DFT results

## β-polonium
vdW-DF2 results
remark: doubtful
DOS within ~0.2 eV of EF: 0.707 states/eV per atom
mean Fermi speed: 13.51 10⁵ m/s

## Zr2WSi2 (P4/mbm)
vdW-DF results
atomic volume: 17.7 Å³ per atom

## Pt7In (Fm-3m)
PBEsol results
atomic volume: 15.4 Å³ per atom

## CaNaAuGeS4 (C2)
HSE06 results
atomic volume: 23.9 Å³ per atom

## In8As3Sb5 (C222), uniaxially strained by -2.4% along [100]
PET-OMat-S (machine-learned potential) results
ΔE vs. the undeformed cell: 7.191 meV per atom
uniaxial normal stress (compression negative): -3.566 GPa

## TiPt4Cu (F-43m), at the lattice parameters of TiCo4Cu
PBEsol+SOC results
DOS within ~0.2 eV of EF: 0.504 states/eV per atom

## WAlGe (I4mm)
PET-OMat-S (machine-learned potential) results
atomic volume: 15.4 Å³ per atom

## PbSnO2Br2 (P4mm)
r²SCAN+rVV10 results
atomic volume: 20.4 Å³ per atom